Simulation summary

With hybrid DFT (HSE06), we obtain for a vacancy of Hf in HfO2 (Pca21) (charge -1, spin 1/2, about C1 symmetry, nucleus: Hf with 7 O at 2.06 to 2.39 Å, 3.23 Å from the atom with the most spin) (remark: the state is in doubt; the electron may be partly the host's own) a spin density integrated over the atom's Voronoi cell of -0.003 electrons and an integrated d spin density inside the atomic PAW sphere of -0.002 electrons.

Calculations on Zr on Si's site in beta-Si3N4 (P63/m) (charge -1, spin 1/2, about Cs symmetry, nucleus: Si with 4 N at 1.73 to 1.74 Å, 4.59 Å from the atom with the most spin) with hybrid DFT (HSE06) yield a spin density integrated over the atom's Voronoi cell of 0.015 electrons, a s-orbital spin population in the atom's PAW sphere of 0.005 electrons, a p-orbital spin population in the atom's PAW sphere of 0.008 electrons and an integrated d spin density inside the atomic PAW sphere of 0.001 electrons.

With r2SCAN on HSE06 geometries, we obtain for an indium-site vacancy in InGaZnO<sub>4</sub> (IGZO) (P2/m) (Ga and Zn ordered in rows, charge 0, spin 1/2, on the In site with 6 O at a mean 2.19 Å, about C1 symmetry, nucleus: O with 1 O at 1.31 Å, 1 Zn at 2.22 Å and 1 In at 2.39 Å, 1.31 Å from the atom with the most spin) (remark: the state is in doubt) a spin density integrated over the atom's Voronoi cell of 0.458 electrons.

With DD-PBE0 on HSE06 geometries, we obtain for a gallium-on-arsenic antisite in GaAs (gallium arsenide) (charge -1, spin 1/2, about C3v symmetry, nucleus: Ga with 4 As at 2.46 Å, 6.23 Å from the atom with the most spin, mean of 3 alike) a spin density integrated over the atom's Voronoi cell of 0.018 electrons.

Calculations on Ge on Si's site next to interstitial Co in diamond cubic Si (Fd-3m) (charge +1, spin 1, about C2v symmetry, nucleus: Si with 4 Si at 2.36 to 2.39 Å and 1 Co at 2.75 Å, 2.75 Å from the atom with the most spin, mean of 4 alike) with r2SCAN on HSE06 geometries yield a spin density integrated over the atom's Voronoi cell of -0.004 electrons.

Calculations on fluorine in an interstitial position next to a silicon-site vacancy in 4H-silicon carbide (P6<sub>3</sub>mc) (4H polytype, charge 0, spin 3/2, on the hexagonal site of Si, about Cs symmetry, nucleus: Si with 4 C at 1.83 to 1.90 Å, 1.83 Å from the atom with the most spin, mean of 4 alike) with hybrid DFT (HSE06) (remark: a state with opposed spins is lower; not HSE06's ground state) yield a spin density integrated over the atom's Voronoi cell of 0.013 electrons, a s-orbital spin population in the atom's PAW sphere of -0.004 electrons, a p-orbital spin population in the atom's PAW sphere of -0.009 electrons and an integrated d spin density inside the atomic PAW sphere of 0.013 electrons.

With DD-PBE0 on HSE06 geometries, we obtain for niobium at the silicon position in α-quartz silica (P3<sub>2</sub>21) (charge 0, spin 1/2, about C2 symmetry, nucleus: Nb with 4 O at 1.89 to 1.90 Å, part of the defect and with the most spin) a spin density integrated over the atom's Voronoi cell of 0.783 electrons.

Calculations on copper at the silicon position in Si<sub>2</sub>N<sub>2</sub>O (disilicon dinitride oxide) (Cmc2<sub>1</sub>) (charge -1, spin 1, about C1 symmetry, nucleus: Si with 1 O at 1.64 Å and 3 N at 1.69 to 1.74 Å, 3.08 Å from the atom with the most spin) with hybrid DFT (HSE06) yield a spin density integrated over the atom's Voronoi cell of 0.010 electrons, a s-orbital spin population in the atom's PAW sphere of 0.001 electrons, a p-orbital spin population in the atom's PAW sphere of 0.002 electrons and an integrated d spin density inside the atomic PAW sphere of 0.004 electrons.

With PBEsol on HSE06 geometries, we obtain for Cr on In's site in bixbyite In2O3 (Ia-3) (charge +1, spin 1, on the In site with 6 O at a mean 2.19 Å, about C2 symmetry, nucleus: Cr with 6 O at 1.90 to 2.12 Å, part of the defect and with the most spin) a spin density integrated over the atom's Voronoi cell of 1.934 electrons.

Calculations on C on Si's site next to a vacancy of Si in zinc-blende SiGe (F-43m) (an ordered alloy, charge -1, spin 1/2, about Cs symmetry, nucleus: Si with 4 Ge at 2.39 to 2.45 Å, 2.42 Å from the atom with the most spin, mean of 2 alike) with r2SCAN on HSE06 geometries (remark: the ground state is unsure; may be spin-contaminated) yield a spin density integrated over the atom's Voronoi cell of 0.037 electrons.

Calculations on a vacancy of In next to a vacancy of P in zinc-blende InP (F-43m) (charge -1, spin 1/2, about C3v symmetry, nucleus: P with 3 In at 2.51 to 2.53 Å, 4.83 Å from the atom with the most spin, mean of 3 alike) with PBEsol on HSE06 geometries (remark: this charge is never the stable one) yield a spin density integrated over the atom's Voronoi cell of 0.006 electrons.

With r2SCAN on HSE06 geometries, we obtain for a native oxygen interstitial in HfZrO<sub>4</sub> (HZO) (Pc) (polar orthorhombic phase, Hf and Zr in alternate (001) planes, charge +1, spin 1/2, about C1 symmetry, nucleus: Hf with 7 O at 2.04 to 2.22 Å, 2.14 Å from the atom with the most spin) (remark: this charge is never the stable one) a spin density integrated over the atom's Voronoi cell of -0.003 electrons.

With r2SCAN on HSE06 geometries, we obtain for fluorine on a lattice site in C (carbon) (Fd-3m) (charge 0, spin 3/2, about C3v symmetry, nucleus: C with 3 C at 1.47 to 1.48 Å, with the most spin, mean of 3 alike) (remark: a state with opposed spins is lower; not HSE06's ground state) a spin density integrated over the atom's Voronoi cell of 0.706 electrons.

Calculations on iron at the tin position in rutile tin dioxide (charge 0, spin 2, about D2h symmetry, nucleus: Sn with 6 O at 2.05 to 2.12 Å, 3.7 Å from the atom with the most spin, mean of 4 alike) with DD-PBE0 on HSE06 geometries yield a spin density integrated over the atom's Voronoi cell of 0.003 electrons.

With r2SCAN on HSE06 geometries, we obtain for nitrogen at the oxygen position next to carbon at the oxygen position in sapphire (alumina) (charge 0, spin 1/2, about C1 symmetry, nucleus: Al with 5 O at 1.84 to 2.01 Å and 1 N at 1.92 Å, 2.81 Å from the atom with the most spin) a spin density integrated over the atom's Voronoi cell of 0.018 electrons.

With hybrid DFT (HSE06), we obtain for Pt on Zn's site in wurtzite ZnO (P63mc) (charge +1, spin 1/2, about Cs symmetry, nucleus: Pt with 5 O at 2.03 to 2.21 Å, part of the defect and with the most spin) a spin density integrated over the atom's Voronoi cell of 0.602 electrons, a s-orbital spin population in the atom's PAW sphere of 0.018 electrons, a p-orbital spin population in the atom's PAW sphere of 0.007 electrons and an integrated d spin density inside the atomic PAW sphere of 0.511 electrons.